- C₂₀H₁₆N₄O₁₆Yb₂ (#2): r2SCAN+rVV10 gap slope with pressure -2.9 meV/GPa, computed gap slope with log volume 0.09 eV, computed least direct gap slope with log volume 0.09 eV, hydrostatic bulk modulus 29.9 GPa
- RbMnC₃N₃ (#14): r²SCAN gap slope with pressure -130 meV/GPa, computed gap slope with log volume 3.49 eV, computed least direct gap slope with log volume 2.35 eV, log moment slope with log volume 0.22, hydrostatic bulk modulus 26.8 GPa